When MoCo [Pmma] is calculated with mBEEF, the cell volume per atom is 12.4 A^3/atom.